| Compound | Symmetry | Functional | Result |
|---|---|---|---|
| Sc2MnPt9 | P4/mmm, No. 123 | PET-OMat-S (machine-learned potential) | cell volume per atom 15.7 A^3/atom |
| Sr2AgCuS2F2 | P-4m2, No. 115 | AM05 | CBM effective mass 0.33 m_e |